First-principles data

Ti$_{Sc}$ (6-fold site) in cubic Sc$_2$Ir (Fd$\bar{3}$m) (1 of 16 replaced) was studied in TPSS (remark: doubtful: it includes the strain energy of another functional's geometry), where its substitution energy equals -0.2 eV. Ga$_{Al}$ in ReO3-type AlF$_3$ (1 of 16 replaced) was studied in TM (remark: doubtful: it includes the strain energy of another functional's geometry), where its substitution energy equals 4.1 eV. Within r²SCAN+SOC, Cu$_{Ir}$ in trigonal SrLaIr$_2$Ga$_2$ (P$\bar{3}$m1) (1 of 8 replaced) (remark: doubtful: it includes the strain energy of another functional's geometry) is found to have a substitution energy of 0.8 eV. Ge$_{Ga}$ (next to 4 Sb) in tetragonal ordered In$_{0.25}$Ga$_{0.75}$P$_{0.5}$Sb$_{0.5}$ (P$\bar{4}$m2) (1 of 12 replaced) was studied in GAM, where its substitution energy equals 0.8 eV. Hf$_{V}$ in cubic Nb$_6$VAl (Pm$\bar{3}$) (1 of 4 replaced) was studied in r²SCAN, where its substitution energy equals 0.2 eV. Si$_{As}$ in tetragonal In$_2$AlAs$_2$Sb (I$\bar{4}$m2) (1 of 10 replaced) was studied in r²SCAN+SOC (remark: doubtful), where its substitution energy equals 1.7 eV. Within r²SCAN, Y substituting for Ca (next to 4 Ca and 12 Pd) in BaCa3Pd8 (P3m1) (1 in 9) is found to have a substitution energy of -0.3 eV. Ta substituting for Re (site 1 of 2) in Re3MoO12 (Pmmm) (1 in 6) was studied in GGA-PBEsol (remark: doubtful: two programs disagree under PBEsol), where its substitution energy equals -3.7 eV.